DFT results

- Pm-3m RuAl(110) on Pnma LaYO3(100): r²SCAN+rVV10 shortest distance across 1.91 Å, interface dipole 2.16 eV